Simulation summary

According to RPBE-D3//r2SCAN+rVV10, XeF₂ on the OH/H-terminated Si₀.₅Ge₀.₅(100) surface (OH on each dimer's Si, H on its Ge, on alternate sides of the row) (coverage 0.82 per nm², reacted: split into Xe (unbound), F (on Ge) and F (on Si), 2 Xe-F bonds opened) (remark: not checked against measurements; one random arrangement of the alloy; other products may be lower) has a reaction energy for chemisorption from the gas, with reaction at the surface (negative = exothermic) of -5.89 eV.

At the dielectric-dependent range-separated hybrid r2SCAN level, Sn-substitutional Cd in freestanding ML 1T-SnSe₂ (remark: such values missed their lab check) shows a (1−/0) level relative to the valence band maximum of 1.56 eV, a (1−/0) level's depth below the conduction band minimum of 0.80 eV, a (0/-1) transition level referenced to vacuum of -5.48 eV, a (2−/1−) level relative to the valence band maximum of 1.84 eV, a (2−/1−) level's depth below the conduction band minimum of 0.53 eV and a (-1/-2) transition level referenced to vacuum of -5.21 eV.

According to r2SCAN+rVV10, a bilayer of α-In2Se3-type In2S3 (fourfold side down) sliding from AbBcA BaAcB to AbBcA CbBaC stacking (sites labeled bottom to top, uppercase for anions and lowercase for cations) (remark: not checked against measurements) has a magnitude of the electrostatic potential step across a lone α-In2Se3-type In2S3 layer on this lattice of 1.64 V.

According to RPBE-D3(0) on r2SCAN+rVV10 geometries, a single Cl atom on freestanding pristine 1L h-BN (at its landing spot on the sheet) has a net spin magnetisation of 1 Bohr magnetons.

According to DFT (r2SCAN), an O atom (bonded to 3 In and 2 Zn; to 2 In and 2 Zn without the defect; 3.49 Å from the defect) at an O vacancy (charge 0; the missing O was bonded to 3 In and 2 Zn; nearest metals In at 1.5 Å, Zn at 2.2 Å, Zn at 2.3 Å, In at 2.6 Å and In at 2.6 Å) in amorphous In-Zn mixed oxide with a molar In-to-Zn ratio of 1:5 (remark: such values missed their lab check; a learned potential made the glass) has a ¹⁷O QCC (C_Q) of 2.57 MHz and an EFG tensor asymmetry of 0.83.

At the scalar-relativistic MP2 level, a neutral Mg atom interacting with a neutral Sc atom in vacuum (lowest-lying state found, measured from the free-atom dissociation limit) (remark: not checked against measurements) shows a two-body interaction energy at 2 Å separation of 3.279 eV and a two-body interaction energy at 2.2 Å separation of 2.139 eV.

At the r2SCAN+rVV10 level, O-deficient, Fe-doped monoclinic ZrO₂ (P21/c), 6.25% of cation sites holding Fe and 1.56% of O sites empty for charge neutrality (zero external stress, random alloy modelled by one Zr₃₀Fe₂O₆₃ SQS) shows an average effective coordination number of Fe of 5.4, a mean bond length around Fe of 2.037 Å, an average effective coordination number of Zr of 6.6, a mean bond length around Zr of 2.137 Å, an average effective coordination number of O of 3.4 and a mean bond length around O of 2.132 Å.

According to HSE06 ΔSCF on r2SCAN geometries, fluorine at an interstitial site next to fluorine at an interstitial site in diamond-cubic Ge (at the measured lattice, charge 0, atom: F with 2 Ge at 1.94 to 2.15 Å and 1 F at 2.31 Å, part of the defect) (remark: such values missed their lab check, which had only other elements; one k-point can split like atoms by about 0.3 eV) has a F 1s BE shift referenced to the F_i defect with charge -1 of 2.31 eV.

According to DFT (PBEsol), polar orthorhombic (Pca21) Hf0.5Zr0.5O2 with La on 3.12% of the cation sites and Ta on 3.12% of the cation sites (stress-free, one quasi-random Hf15Zr15LaTaO64 cell, uniform polarization reversal through the tetragonal structure) (remark: not checked against measurements) has a ferroelectric switching energy barrier of 53.6 meV per formula unit, a ΔE between final and initial polarization states, E_final − E_initial, with dopants kept on their original sites of -2.8 meV per formula unit and a spontaneous polarization Ps (half the switched charge along c) of 53.3 μC/cm2.

According to DFT (r2SCAN), a Zn atom (bonded to 4 O; 2.45 Å from the defect) at an O vacancy holding two H (charge +2; as one H on metal and a hydroxyl; the missing O was bonded to 3 In and 1 Zn; nearest metals Zn at 2.1 Å, In at 2.1 Å, In at 2.2 Å, In at 2.7 Å and Zn at 2.8 Å) in amorphous In-Zn mixed oxide with a molar In-to-Zn ratio of 1:3 (remark: such values missed their lab check; a learned potential made the glass) has a nuclear quadrupole coupling constant C_Q of ⁶⁷Zn of 25.1 MHz and an EFG tensor asymmetry of 0.41.

According to rev-vdW-DF2, Mn(C₅H₅)(CO)₃ in solid form (P21/c phase, molecular solid, 4 formula units in each primitive cell) has a ρ_calc of 1.756 g/cm^3, a unit cell dimension along the unique axis of 6.916 Å and a lowest zone-centre optical phonon wavenumber of 22 cm-1.

According to a mean-field microkinetic model on rev-vdW-DF2 (worse than guessing on published processes), thermal ALD of IrSi on Si-terminated IrSi(011) (axes b < a < c) from Ir(acac)(CO)2, then Si3H8 (doses: 10 Pa for 2 s then 100 Pa for 10 s, with 5 s purges, acac: acetylacetonate) (remark: this model missed its lab check; growth from the precursor alone may be false; the precursor already loosens a ligand as it lands; the model has no sink for the precursor's carbon, so any that stays limits growth; saturation is unsure, as dense layers rebuild the surface; no growth of IrSi, with solid SiO2 favoured; that may be false, as this functional puts deposition too far uphill) has a net growth per cycle (GPC) of Ir at 100 °C of 0.00 atoms/nm², a net growth per cycle (GPC) of Si at 100 °C of 0.00 atoms/nm², a net growth per cycle (GPC) of Ir at 200 °C of 0.043 atoms/nm² and a net growth per cycle (GPC) of Si at 200 °C of 0.072 atoms/nm².